[PBEsol] MnCo3 in P4/mmm (remark: doubtful): lattice constant a = 2.798 Å, lattice constant c = 11.20 Å, mean distance from the Mn site to its 8 nearest neighbours = 2.434 Å